First-principles data

[DD-RSH-CAM] ceria (CeO₂), Er_Ce center: nearest-neighbor Er-O distance (charge state -1) = 2.39 Å, Δr(Er) from the lattice site, q = -1 = 0.00 Å